{"compound": "surface step TiF₄* + SiI₃* → TiF₃* + SiFI₃* at the Si-terminated (021) surface of C49-phase TiSi₂ (axes a < c < b)", "method": "RPBE//rev-vdW-DF2", "remark": "this method puts whole depositions too far uphill; the surface itself rearranges; an adsorbate has partly split", "reaction energy at infinite separation of the adsorbed species [eV]": 0.15}
{"compound": "α-Al₂O₃", "space_group": "No. 167", "system": "substitutional As on the O site, spin state with total moment 0 μB for defect charge +3 and 1 μB for defect charge +2, metastable form of the defect at charge +2", "method": "r²SCAN + one-dimensional multiphonon theory with HSE06 coupling", "remark": "it has rearranged away from the named sites; one charge is never the lowest (negative U); from an extrapolated curve; other routes probably dominate; depends on where the coupling is taken; such values missed their lab check badly, and real capture can be far faster", "σ_n (direct multiphonon, 300 K, q = +3) [cm²]": 1.6e-18}
{"compound": "H_i defect in amorphous In-Ga-Zn oxide, cation ratio In:Ga:Zn = 1:1:4", "system": "N = 156 atoms, sample 2", "method": "HISS + transition-state theory with r²SCAN prefactors", "remark": "a learned potential made the glass; the activation energy is too high, to judge by measurements", "log10 of the pre-exponential factor of the diffusion coefficient in cm²/s, q = +1, from 100 to 400 °C": -2.0}
{"compound": "Mo(110) with one threefold-site O atom per two top-layer Mo atoms (2×1 periodicity)", "system": "P atom (in C4H10O3P; bonded to 3 O and C) of reacted BuPO3H2 (split into C4H10O3P (on Mo) and H (on O)), adsorbed at a surface density of 0.55 × 10¹⁴ per cm²", "method": "r²SCAN ΔSCF on r²SCAN+rVV10 geometries", "remark": "not checked against measurements; other products may be lower", "core-level P 2p3/2 binding-energy shift (relative to P bonded to 3 O and C in gaseous BuPO3H2, after adding the adsorbate-free surface's work function) [eV]": -0.59, "initial-state part of the P 2p3/2 shift (relative to P bonded to 3 O and C in gaseous BuPO3H2, after adding the adsorbate-free surface's work function) [eV]": 1.66, "final-state (screening) part of the P 2p3/2 shift (relative to P bonded to 3 O and C in gaseous BuPO3H2, after adding the adsorbate-free surface's work function) [eV]": -2.25}
{"compound": "SiC", "space_group": "No. 186", "system": "Ni_Si at the C-core 90° Shockley partial in the basal plane, 4H polytype, Burgers vector 1/3⟨1-100⟩, line along ⟨11-20⟩, glide plane (0001), core structure: glide set, with the single-period reconstruction, one defect per 12.3 Å of line", "method": "HSE06 on r²SCAN geometries", "remark": "the same calculation in r2SCAN missed its lab check in Si", "dislocation binding energy with the Fermi level at the middle of the band gap, positive if attractive, defect charge -1 in the bulk and 0 at the dislocation core [eV]": 0.79, "dislocation binding energy of the defect with charge +1, positive if attractive [eV]": 1.68, "dislocation binding energy of the defect with charge 0, positive if attractive [eV]": 1.54, "dislocation binding energy of the defect with charge -1, positive if attractive [eV]": 0.67, "dislocation binding energy of the defect with charge -2, positive if attractive [eV]": 0.72}
{"compound": "amorphous In-Ga oxide (In:Ga = 2:1)", "system": "O atom (neighbours Ga at 2.08 Å (which has 5 O), In at 2.14 Å (6 O), In at 2.19 Å (6 O), In at 2.22 Å (6 O)), defect-free, quenched sample 6, 1 eV broadening, energy scale calibrated to ZnO's measured peak", "method": "r²SCAN with half a core hole", "remark": "such values missed their lab check; a learned potential made the glass", "leading-edge position of the O K-edge XAS at σ_abs = 0.25 Mb [eV]": 531.78, "normalized first moment of the O K-edge XAS spectrum over 528–548 eV [eV]": 538.54, "photon energy of the 1st of 3 absorption maxima at the oxygen K edge [eV]": 533.6, "O K-edge XAS peak position (peak 2 of 3) [eV]": 538.6, "position of the 3rd of 3 oxygen K-edge X-ray absorption peaks [eV]": 546.0}
{"compound": "Pd₂Al₃", "space_group": "No. 164", "system": "freestanding 2.06-nm-thick (0001)-oriented thin film, 20 atomic planes, both surfaces ending in Al 1.02 Å above the adjacent Pd plane as cut", "method": "RPBE on rescaled r²SCAN geometries", "N(E_F) [states/(eV atom)]": 0.212}
{"compound": "gas-phase dissociative ionization e⁻ + BH(tBu)2 → B(tBu)2 + H⁺ + 2 e⁻", "method": "CCSD(T)//ωB97X-D3(BJ)", "remark": "not checked against measurements", "0 K thermochemical threshold energy [eV]": 17.98}